DFT-r2SCAN predicts that Hf_Sn in strontium orthostannate (P4_2/ncm, No. 138) (site fraction 1/4) has a ΔE_sub of -5.70 eV.
DFT-PBEsol gives Fe4Se3S3 (R32, No. 155) a magnetization M of 0.16 μB/atom.
DFT (LDA) gives a neutral Ti vacancy (next to 3 O) in Ti8CO4 (P-4m2) (26-atom cell, from the pure elements) (remark: doubtful: it includes the strain energy of another functional's geometry) a ΔEf of 2.23 eV.
DFT-r2SCAN predicts that Pt7Cu5 (C2/m, No. 12) has a min. internuclear distance of 2.650 Å.
optB86b-vdW gives a sheet of HfSbTe4 (C2/m) (2 layers) a WF of 5.34 eV.
HISS+SOC gives the (11-20) surface of K2PbSnAs2 (P3m1, No. 156) (4.2 Å thin film) a theoretical direct band gap of 1.500 eV.
DFT-PBEsol predicts that Ba2VS4 (I4/mmm, No. 139) (remark: without LO-TO splitting) has a highest Γ-point phonon frequency of 331 cm⁻¹.
mBEEF predicts that hafnium germanate (C2/c, No. 15) has a theoretical largest energy gap near the Fermi level of 4.860 eV and a theoretical energy of the lowest unoccupied state relative to the highest occupied state of 4.860 eV.